Calculated properties

* the reaction Hf(NH2)Br* → Hf(NH)Br* + H* on Hf/N-terminated HfN(100): r²SCAN+rVV10//rev-vdW-DF2 (remark: the same calculation in rev-vdW-DF2 missed its lab check; the program warned about an electronic state; the barrier may be too low, as DFT didn't follow the whole path) energy barrier for the surface reaction from the adsorbed initial state 0.81 eV
* elementary step PH$_{2}$* + * → PH* + H* on Mo(110): r²SCAN+rVV10//rev-vdW-DF2 (remark: the same calculation in rev-vdW-DF2 missed its lab check) energy barrier for the surface reaction from the adsorbed initial state 0.01 eV
* acac loss from adsorbed RuO(acac), giving RuO* + acac*, on Ru(10$\bar{1}$1), acac: acetylacetonate: optB88-vdW//rev-vdW-DF2 (remark: the same calculation in rev-vdW-DF2 missed its lab check; DFT didn't follow the whole path) energy barrier for the surface reaction from the adsorbed initial state 0.94 eV
* the reaction MoO(NH3)Cl2* → MoOCl2* + NH3* on Mo/N-terminated β-Mo2N(001): RPBE//rev-vdW-DF2 energy barrier for the surface reaction from the adsorbed initial state 0.74 eV
* reaction Ti(N(CH3)2)Cl* → Ti(N(CH3)2)* + Cl* on Si-terminated C49-TiSi2(021) (axes a < c < b): r²SCAN+rVV10//rev-vdW-DF2 (remark: the same calculation in rev-vdW-DF2 missed its lab check) energy barrier for the surface reaction from the adsorbed initial state 0.78 eV
* surface dissociation step CH$_{2}$NH* + * → CHNH* + H* on Al/Ni-terminated NiAl(110): r²SCAN+rVV10//rev-vdW-DF2 (remark: the same calculation in rev-vdW-DF2 missed its lab check) energy barrier for the surface reaction from the adsorbed initial state 0.33 eV, TS energy vs. gas-phase reactant -1.05 eV
* SiHN(C(CH$_{3}$)(NCH$_{3}$))(CH$_{3}$)* → Me-amd* + SiH* on the Rh(111) surface, Me-amd: N,N'-dimethylacetamidinate: RPBE//rev-vdW-DF2 energy barrier for the surface reaction from the adsorbed initial state 0.21 eV
* SiHCH$_{3}$* → CH$_{3}$* + SiH* on the Si-terminated (10$\bar{1}$1) surface of hexagonal MoSi$_{2}$: r²SCAN+rVV10//rev-vdW-DF2 (remark: the same calculation in rev-vdW-DF2 missed its lab check) energy barrier for the surface reaction from the adsorbed initial state 1.11 eV
* TaI$_{3}$* → TaI$_{2}$* + I* on the Si-terminated TaSi$_{2}$(10$\bar{1}$2) surface: r²SCAN+rVV10//rev-vdW-DF2 (remark: the same calculation in rev-vdW-DF2 missed its lab check; the surface itself rearranges) energy barrier for the surface reaction from the adsorbed initial state 0.31 eV
* H$_{2}$* dissociation to 2 H* on Ir(211): rev-vdW-DF2 (remark: this method missed its lab check; it probably has a faster way to split; the saddle is mainly another motion than the bond's breaking) energy barrier for the surface reaction from the adsorbed initial state 0.10 eV, TS energy vs. gas-phase reactant 0.04 eV
* surface dissociation step Al(C$_{2}$H$_{5}$)$_{3}$Cl* + * → Al(C$_{2}$H$_{5}$)$_{3}$* + Cl* on Al/Sc-terminated Al$_{3}$Sc(111): r²SCAN+rVV10//rev-vdW-DF2 (remark: the same calculation in rev-vdW-DF2 missed its lab check; the barrier may be too low, as DFT didn't follow the whole path) energy barrier for the surface reaction from the adsorbed initial state 0.15 eV
* elementary step *SiHOC(CH$_{3}$)(CHC(CH$_{3}$)(O)) → *SiOC(CH$_{3}$)(CHC(CH$_{3}$)(O)) + *H over Ru/Si-terminated RuSi(110) (CsCl type): RPBE//rev-vdW-DF2 energy barrier for the surface reaction from the adsorbed initial state 0.79 eV
* surface dissociation step CH$_{2}$OH* + * → HCHO* + H* on Al/Rh-terminated RhAl(110): rev-vdW-DF2 (remark: this method missed its lab check) energy barrier for the surface reaction from the adsorbed initial state 0.48 eV